DFT results

We ran PBEsol on the (100) face of hafnium cobalt germanide (HfCoGe) (space group Pnma) (6.4 Å thick) and found that its vacuum work function is 4.64 eV.